Computed values

F on O's site in amorphous In-Ga-Zn oxide (In:Ga:Zn = 5:1:6), at an O site originally bonded to In at 1.99 Å, In at 2.19 Å, In at 2.20 Å, In at 2.24 Å by HISS (remark: a learned potential made the glass; not checked against measurements; one site in one model) -> Fermi level, counted upwards from the conduction band minimum, at which the ion takes two electrons and parts into a neutral O vacancy and a distant ion (charge +1) -0.23 eV
F on O's site in amorphous In-Zn oxide (In:Zn = 1:3), at an O site originally bonded to Zn at 1.97 Å, Zn at 1.99 Å, Zn at 2.06 Å, In at 2.22 Å by HISS (remark: a learned potential made the glass; not checked against measurements; one site in one model) -> Fermi level, counted upwards from the conduction band minimum, at which the ion takes two electrons and parts into a neutral O vacancy and a distant ion (charge +1) 0.76 eV
Cl_O in a-InGaZnO4 (cooling rate 270 K/ps), at an O site originally bonded to Zn at 1.89 Å, Zn at 1.95 Å, Zn at 2.10 Å, In at 2.17 Å by HISS (remark: a learned potential made the glass; not checked against measurements; one site in one model; includes a lasting rearrangement of the glass) -> Fermi level, counted upwards from the conduction band minimum, at which the ion takes two electrons and parts into a neutral O vacancy and a distant ion (charge +1) 0.67 eV
F_O in a-In2O3, at an O site originally bonded to In at 2.09 Å, In at 2.10 Å, In at 2.17 Å by HSE06 (remark: a learned potential made the glass; not checked against measurements; one site in one model) -> Fermi level, counted upwards from the conduction band minimum, at which the ion takes two electrons and parts into a neutral O vacancy and a distant ion (charge +1) 1.28 eV
F_O in amorphous In-Ga-Zn-O (In:Ga:Zn = 2:1:2), at an O site originally bonded to Zn at 2.01 Å, In at 2.08 Å, In at 2.19 Å, In at 2.24 Å by DD-PBE0 (remark: a learned potential made the glass; not checked against measurements; one site in one model) -> Fermi level, counted upwards from the conduction band minimum, at which the ion takes two electrons and parts into a neutral O vacancy and a distant ion (charge +1) 0.20 eV
F_O defect in a-Ga-Zn-O (Ga/Zn = 1/2), at an O site originally bonded to Ga at 1.82 Å, Zn at 1.92 Å, Zn at 1.99 Å by HSE06 (remark: a learned potential made the glass; not checked against measurements; one site in one model) -> Fermi level, counted upwards from the conduction band minimum, at which the ion takes two electrons and parts into a neutral O vacancy and a distant ion (charge +1) 0.28 eV
F_O in amorphous In-Ga-Zn-O (In:Ga:Zn = 5:1:3), at an O site originally bonded to Ga at 1.79 Å, Zn at 1.88 Å, In at 2.10 Å by r2SCAN (remark: a learned potential made the glass; not checked against measurements; one site in one model) -> Fermi level, counted upwards from the conduction band minimum, at which the ion takes two electrons and parts into a neutral O vacancy and a distant ion (charge +1) 0.86 eV
F_O defect in a-Ga-Zn-O (Ga/Zn = 5/1), at an O site originally bonded to Ga at 1.80 Å, Ga at 1.83 Å, Zn at 2.03 Å by DD-PBE0 (remark: a learned potential made the glass; not checked against measurements; one site in one model) -> Fermi level, counted upwards from the conduction band minimum, at which the ion takes two electrons and parts into a neutral O vacancy and a distant ion (charge +1) -0.69 eV
F on O's site in amorphous In-Zn oxide (In:Zn = 1:2), at an O site originally bonded to Zn at 1.92 Å, Zn at 1.99 Å, Zn at 2.06 Å, In at 2.28 Å by HISS (remark: a learned potential made the glass; not checked against measurements; one site in one model; includes a lasting rearrangement of the glass) -> Fermi level, counted upwards from the conduction band minimum, at which the ion takes two electrons and parts into a neutral O vacancy and a distant ion (charge +1) 0.58 eV
F_O in amorphous In-Ga-Zn-O (In:Ga:Zn = 10:1:1), at an O site originally bonded to In at 2.09 Å, In at 2.15 Å, In at 2.18 Å by HSE06 (relaxed in HSE06) (remark: a learned potential made the glass; not checked against measurements; one site in one model) -> Fermi level, counted upwards from the conduction band minimum, at which the ion takes two electrons and parts into a neutral O vacancy and a distant ion (charge +1) 0.86 eV
F_O in amorphous In-Ga-Zn-O (In:Ga:Zn = 4:2:3), at an O site originally bonded to Ga at 1.80 Å, Zn at 1.89 Å, In at 2.14 Å by HSE06 (relaxed in HSE06) (remark: a learned potential made the glass; not checked against measurements; one site in one model) -> Fermi level, counted upwards from the conduction band minimum, at which the ion takes two electrons and parts into a neutral O vacancy and a distant ion (charge +1) 0.53 eV
Cl_O defect in a-In-Zn-O (In/Zn = 2/1), at an O site originally bonded to Zn at 1.87 Å, In at 2.04 Å, Zn at 2.05 Å by HSE06 (remark: a learned potential made the glass; not checked against measurements; one site in one model; includes a lasting rearrangement of the glass) -> Fermi level, counted upwards from the conduction band minimum, at which the ion takes two electrons and parts into a neutral O vacancy and a distant ion (charge +1) 1.10 eV
F_O defect in a-In-Zn-O (In/Zn = 1/1), at an O site originally bonded to Zn at 1.86 Å, Zn at 1.88 Å, In at 2.07 Å by r2SCAN (remark: a learned potential made the glass; not checked against measurements; one site in one model) -> Fermi level, counted upwards from the conduction band minimum, at which the ion takes two electrons and parts into a neutral O vacancy and a distant ion (charge +1) 0.67 eV
F_O defect in a-In-Ga-O (In/Ga = 3/1), mean over sites by DD-PBE0 (remark: a learned potential made the glass; not checked against measurements; the sites that gave a value needn't be typical; some of the neutral vacancies are shallow in r2SCAN, and may ionise in a larger cell) -> Fermi level, counted upwards from the conduction band minimum, at which the ion takes two electrons and parts into a neutral O vacancy and a distant ion (charge +1) 0.64 eV
F_O in amorphous In-Ga-Zn-O (In:Ga:Zn = 2:3:1), at an O site originally bonded to Ga at 1.94 Å, Ga at 2.06 Å, In at 2.23 Å, In at 2.37 Å by DD-PBE0 (remark: a learned potential made the glass; not checked against measurements; one site in one model) -> Fermi level, counted upwards from the conduction band minimum, at which the ion takes two electrons and parts into a neutral O vacancy and a distant ion (charge +1) 0.44 eV
F_O defect in a-In-Ga-O (In/Ga = 1/1), at an O site originally bonded to Ga at 1.85 Å, Ga at 1.88 Å, Ga at 2.04 Å by HSE06 (remark: a learned potential made the glass; not checked against measurements; one site in one model; includes a lasting rearrangement of the glass) -> Fermi level, counted upwards from the conduction band minimum, at which the ion takes two electrons and parts into a neutral O vacancy and a distant ion (charge +1) 0.94 eV
Cl on O's site in amorphous In-Ga oxide (In:Ga = 1:2), at an O site originally bonded to Ga at 1.86 Å, Ga at 1.87 Å, Ga at 2.06 Å by DD-PBE0 (remark: a learned potential made the glass; not checked against measurements; one site in one model; includes a lasting rearrangement of the glass) -> Fermi level, counted upwards from the conduction band minimum, at which the ion takes two electrons and parts into a neutral O vacancy and a distant ion (charge +1) 0.44 eV
F_O in amorphous In-Ga-Zn-O (In:Ga:Zn = 3:1:1), at an O site originally bonded to Ga at 1.83 Å, In at 2.07 Å, In at 2.20 Å by r2SCAN (remark: a learned potential made the glass; not checked against measurements; one site in one model) -> Fermi level, counted upwards from the conduction band minimum, at which the ion takes two electrons and parts into a neutral O vacancy and a distant ion (charge +1) 0.77 eV
F_O in a-Ga2O3, at an O site originally bonded to Ga at 1.83 Å, Ga at 1.91 Å, Ga at 1.92 Å by HISS (remark: a learned potential made the glass; not checked against measurements; one site in one model) -> Fermi level, counted upwards from the conduction band minimum, at which the ion takes two electrons and parts into a neutral O vacancy and a distant ion (charge +1) -0.66 eV
Cl_O defect in a-Ga-Zn-O (Ga/Zn = 1/5), at an O site originally bonded to Ga at 1.82 Å, Zn at 1.94 Å, Zn at 2.07 Å, Zn at 2.11 Å by HSE06 (remark: a learned potential made the glass; not checked against measurements; one site in one model) -> Fermi level, counted upwards from the conduction band minimum, at which the ion takes two electrons and parts into a neutral O vacancy and a distant ion (charge +1) -0.31 eV
F_O in amorphous In-Ga-Zn-O (In:Ga:Zn = 2:1:1), at an O site originally bonded to Zn at 1.91 Å, Zn at 1.95 Å, In at 2.18 Å, In at 2.28 Å by HSE06 (relaxed in HSE06) (remark: a learned potential made the glass; not checked against measurements; one site in one model) -> Fermi level, counted upwards from the conduction band minimum, at which the ion takes two electrons and parts into a neutral O vacancy and a distant ion (charge +1) 0.80 eV
Cl_O defect in a-Ga-Zn-O (Ga/Zn = 1/1), at an O site originally bonded to Ga at 1.84 Å, Ga at 1.86 Å, Zn at 1.94 Å by HSE06 (relaxed in HSE06) (remark: a learned potential made the glass; not checked against measurements; one site in one model; includes a lasting rearrangement of the glass) -> Fermi level, counted upwards from the conduction band minimum, at which the ion takes two electrons and parts into a neutral O vacancy and a distant ion (charge +1) 0.07 eV
Cl_O in amorphous In-Ga-Zn-O (In:Ga:Zn = 1:3:2), at an O site originally bonded to Ga at 1.85 Å, In at 2.06 Å, In at 2.12 Å, Zn at 2.47 Å by HSE06 (remark: a learned potential made the glass; not checked against measurements; one site in one model) -> Fermi level, counted upwards from the conduction band minimum, at which the ion takes two electrons and parts into a neutral O vacancy and a distant ion (charge +1) -0.32 eV
F_O in amorphous In-Ga-Zn-O (In:Ga:Zn = 2:1:3), at an O site originally bonded to In at 2.10 Å, In at 2.10 Å, Zn at 2.17 Å, In at 2.26 Å by DD-PBE0 (remark: a learned potential made the glass; not checked against measurements; one site in one model) -> Fermi level, counted upwards from the conduction band minimum, at which the ion takes two electrons and parts into a neutral O vacancy and a distant ion (charge +1) 0.78 eV